Computed values

Within ωB97M(2) with measured sublimation enthalpies and rev-vdW-DF2's formation energy of the solid, the deposition of TiSi$_2$(s) from TiBr$_4$(g) and 8 SiH$_2$I$_2$(g), releasing 4 SiI$_4$(g), 2 SiBr$_2$(g) and 8 H$_2$(g) (remark: the same calculation in ωB97M-V missed its lab check) is found to have a reaction enthalpy at 298 K of 2.32 eV.